DFT results

compound; space group; theory; result
CsYMgTeSe2; Cmcm; HSE06, on r²SCAN+rVV10's cells; "pressure coefficient of the HSE06 band gap -71.9 meV per GPa; derivative of the HSE06 energy gap with respect to the logarithm of the volume 1.51 eV"
tetragonal rubidium cadmium tribromide; P4/mbm; HSE06, on r²SCAN's cells; "pressure coefficient of the HSE06 band gap 125.4 meV per GPa; derivative of the HSE06 energy gap with respect to the logarithm of the volume -3.54 eV"
orthorhombic CsLaCdTe₃; Cmcm; HSE06, on r²SCAN+rVV10's cells; "pressure coefficient of the HSE06 band gap -119.5 meV per GPa; derivative of the HSE06 energy gap with respect to the logarithm of the volume 2.21 eV"
tetragonal Rb₂MgHgBr₆; P4/m; HSE06, on r²SCAN's cells; "pressure coefficient of the HSE06 band gap 126.0 meV per GPa; derivative of the HSE06 energy gap with respect to the logarithm of the volume -3.45 eV"
tetragonal Rb₂AgNbS₄; I4̄; HSE06, on r²SCAN's cells; pressure coefficient of the HSE06 band gap -104.5 meV per GPa
K4MgZnSn2; C2/m; HSE06, on r²SCAN's cells; pressure coefficient of the HSE06 band gap -8.1 meV per GPa
tetragonal Ca₃LaSbTe₃; P4/mmm; HSE06, on r²SCAN's cells; "pressure coefficient of the HSE06 band gap -75.9 meV per GPa; derivative of the HSE06 energy gap with respect to the logarithm of the volume 3.32 eV"
vacancy-ordered double perovskite Cs₂PdI₆; -; HSE06, on r²SCAN+rVV10's cells; pressure coefficient of the HSE06 band gap -214.2 meV per GPa
CsMgScSe3; Cmcm; HSE06, on r²SCAN+rVV10's cells; "pressure coefficient of the HSE06 band gap -16.5 meV per GPa; derivative of the HSE06 energy gap with respect to the logarithm of the volume 0.46 eV"
vacancy-ordered double perovskite cesium hexabromotellurate(IV); -; HSE06, on r²SCAN+rVV10's cells; pressure coefficient of the HSE06 band gap -157.6 meV per GPa
tetragonal CsLi₂BP₂; I4/mmm; HSE06, on r²SCAN's cells; pressure coefficient of the HSE06 band gap -30.1 meV per GPa
monoclinic In₂PaF₇; C2/c; HSE06, on r²SCAN's cells; "pressure coefficient of the HSE06 band gap -113.6 meV per GPa; derivative of the HSE06 energy gap with respect to the logarithm of the volume 2.93 eV"
Cs2Te; Pnma; HSE06, on r²SCAN's cells; pressure coefficient of the HSE06 band gap 250.7 meV per GPa
RbInSe2; I-4m2; HSE06, on r²SCAN+rVV10's cells; pressure coefficient of the HSE06 band gap 99.0 meV per GPa
orthorhombic K₂HgSn; Cmcm; HSE06, on r²SCAN's cells; pressure coefficient of the HSE06 band gap -56.4 meV per GPa